Computed values

formula  case  method  remark  result
bare, unpassivated NiSi(010) (space group No. 62, Pnma setting, b shortest)  surface Si atom (bonded to 4 Ni and Si, and to F of the adsorbate; 0.1 Å above the adsorbate-free surface's top heavy atom; one of 2 alike) beside reacted F2 (split into 2 × F (on Si)), surface coverage 0.89 nm⁻²  RPBE ΔSCF on r2SCAN+rVV10 geometries  its lab check passed, but had no case like this; the thin slab distorts; the surface is metastable, as it has a lower form; other products may be lower  core-level Si 2p3/2 binding energy (from the Fermi level, calibrated to one measured line) 100.07 eV; core-level Si 2p3/2 binding-energy shift (relative to the substrate's own line) 0.39 eV
bare (100)-oriented silicon surface with asymmetric dimers in a primitive (2×2) pattern  surface Si atom (bonded to 3 Si, and to N of the adsorbate; 0.3 Å below the adsorbate-free surface's top heavy atom) beside the adsorbed product of the step HfCp(NMe2)3 → Hf(C5H5)(NMe2)2* + NMe2*, surface coverage 0.85 nm⁻²  r2SCAN ΔSCF on r2SCAN+rVV10 geometries  its lab check passed, but had no case like this; the product may have lower forms  core-level Si 2p3/2 binding energy (from the vacuum level of the adsorbate-free surface, calibrated to one measured line) 104.94 eV; core-level Si 2p3/2 binding-energy shift (relative to the substrate's own line) 0.70 eV; initial-state part of the Si 2p3/2 shift (relative to the substrate's own line) 0.58 eV; final-state (screening) part of the Si 2p3/2 shift (relative to the substrate's own line) 0.12 eV
a-SiO2 with OH coverage of 4.1 nm⁻²  Si atom (in C3H9OSi; bonded to O and 2 C, and to O of the surface) of the adsorbed product of the step O-H* + SiMe3(OMe) → O-SiMe2(OMe)* + CH4, surface coverage 0.69 nm⁻²  HSE06 ΔSCF on r2SCAN+rVV10 geometries  its lab check passed, but had no case like this; one small patch, and a learned potential made the glass; the surface is metastable, as it has a lower form; the product may have lower forms  core-level Si 2p3/2 binding energy (from the vacuum level of the adsorbate-free surface, calibrated to one measured line) 107.40 eV; core-level Si 2p3/2 binding-energy shift (relative to the substrate's own line) -1.51 eV
amorphous Si3N4 slab terminated by NH2 (4.3 nm⁻²) and NH (4.3 nm⁻²)  surface Si atom (bonded to H and 3 N; 2.2 Å below the adsorbate-free surface's top heavy atom) beside reacted SiHMe3 (split into C3H9Si (on N) and H (on Si)), surface coverage 0.86 nm⁻²  PBEsol ΔSCF on r2SCAN+rVV10 geometries  its lab check passed, but had no case like this; one small patch, and a learned potential made the glass; the surface is metastable, as it has a lower form; other products may be lower  core-level Si 2p3/2 binding energy (from the vacuum level of the adsorbate-free surface, calibrated to one measured line) 104.60 eV; core-level Si 2p3/2 binding-energy shift (relative to the substrate's own line) -0.51 eV